ScB3N4 (Amm2) (Imm2 site ordering) was studied in B3PW91 (remark: doubtful: a label or description may not fit the structure that was computed), where its calculated bandgap equals 2.1 eV.
Sr4Ca4Mg3Ag (P1) (1 GPa) was studied in r²SCAN, where its calculated bandgap equals 0.0 eV.
Ba2AgSbO6 (I4/m) (+2.4% strain along the [001] axis, no transverse cell relaxation) was studied in HLE17, where its calculated bandgap equals 0.9 eV.
As (R-3m) was studied in rev-vdW-DF2, where its calculated bandgap equals 0.7 eV. Experiment gives As (amorphous) a band gap of 1.18 eV (300 K).
Within HSE06+D3, SiAsH6F (R3m) is found to have a calculated bandgap of 6.0 eV.
Within MS2, Pb2SnSiAs4 (I-42m) is found to have a calculated bandgap of 0.0 eV.
Within GGA-PBEsol, MnFe (P6mm) (remark: doubtful) is found to have a calculated bandgap of 0.0 eV.
Within PBE0, potassium ferrate (K2FeO4) (Cmcm) is found to have a calculated bandgap of 3.9 eV.
Mo7Co6 (R-3m) (+3% uniaxial strain parallel to [1-100]) was studied in HSE, where its calculated bandgap equals 0.0 eV.
Within HISS+SOC, blue gold (AuIn2) (-1.5% biaxial strain parallel to (110)) is found to have a calculated bandgap of 0.0 eV. When unstrained AuIn2 (Fm-3m) is measured, the band gap is 0 eV (a metal, no gap).
IrRh6In (P4/mmm) (+3% uniaxial strain along [001]) was studied in r2SCAN+SOC, where its calculated bandgap equals 0.0 eV.
Within HSE, potassium manganese fluoride (KMnF3) (I4/mcm) (-3% uniaxial strain parallel to [001]) (remark: not the ground state) is found to have a calculated bandgap of 3.7 eV.
KErS2 (P63/mmc) was studied in HSE, where its calculated bandgap equals 3.2 eV.
HfSnPtSe6 (R3) (4 GPa) was studied in r2SCAN+D3(BJ), where its calculated bandgap equals 0.4 eV.
Within HSE, Ti2Fe2Rh2AlGa (P-4m2) is found to have a calculated bandgap of 1.1 eV.
magnesium sesquicarbide (Mg2C3) (C2/m) was studied in mTASK, where its calculated bandgap equals 2.3 eV.
V2CoNi3 (P4/mmm) was studied in HSE (remark: doubtful: the cell isn't fully relaxed), where its calculated bandgap equals 0.0 eV.
Within HSEsol, hexagonal close-packed titanium (+6.75% [0001]/[11-20] shear strain) is found to have a calculated bandgap of 0.0 eV. Experiment gives unstrained Ti (P63/mmc) a band gap of 0 eV (a metal, no gap).
MgSnO3 (P4mm) was studied in GW (G0W0 from PBE), where its calculated bandgap equals 2.6 eV. As measured, MgSnO3 (phase not stated) has an optical gap of 3.38 eV (film, direct allowed, spray-deposited from 1:1 Mg:Sn solution, annealed at 500 C, Tauc plot).
Within SCAN0, CoI3 (C2/m) (+0.8% uniaxial strain along [010]) is found to have a calculated bandgap of 2.6 eV.
Within rVV10, romarchite (tin monoxide) (+2.4% uniaxial strain parallel to [110]) is found to have a calculated bandgap of 0.5 eV. In experiments on unstrained SnO (P4/nmm), the band gap is 0.7 eV (indirect, optical absorption).
Cd6HfO8 (Fm-3m) (at 2 GPa) was studied in mBEEF, where its calculated bandgap equals 0.8 eV.
Within HISS, MgNbFe2 (Fm-3m) is found to have a calculated bandgap of 0.0 eV.
Within GGA-PBEsol, Mn4GaC2As (P-6m2) (spin polarization neglected) is found to have a calculated bandgap of 0.0 eV.